First-principles data

Within r2SCAN, the (01-1) surface of La5Gd3O12 (P1) (ending in O over La2GdO3, from the bulk band edges) is found to have an E_vac − E_CBM of 0.7 eV. the (001) alpha-NiMoO₄ surface (terminated by O (out of 3 O), with Mo beneath, from the bulk band edges) was studied in HSE06, where its E_vac − E_CBM equals 4.8 eV. Within HSE06, the (112̄0) CsNiCl₃ surface (P6₃/mmc, no. 194) (terminated by a half layer of CsNiCl, with Cl beneath, from the bulk band edges) is found to have an E_vac − E_CBM of 2.2 eV. Within HSE06, the (110) Ba₂ZnN₂ surface (I4/mmm, no. 139) (Ba₂ZnN₂-terminated, with Ba₂ZnN₂ beneath, from the bulk band edges) is found to have an E_vac − E_CBM of 1.9 eV. Within HSE06, the (001) InVO₄-V surface (O-terminated, with O and InV beneath, from the bulk band edges) is found to have an E_vac − E_CBM of 4.6 eV. the (010) SrYAgSe₃ surface (Cmcm, no. 63) (Sr-terminated, with 2 Se beneath, from the bulk band edges) was studied in r²SCAN+rVV10, where its E_vac − E_CBM equals 1.7 eV. Within r2SCAN, the (102) Al₄C₂SeS surface (I4̄, no. 82) (Al-terminated, with Al₂C₂SeS beneath, from the bulk band edges) is found to have an E_vac − E_CBM of 4.0 eV. Within r2SCAN, the (110) Cu₂Al₂TeSe₃ surface (C2, no. 5) (Se-terminated, with Al beneath, from the bulk band edges) is found to have an E_vac − E_CBM of 3.8 eV.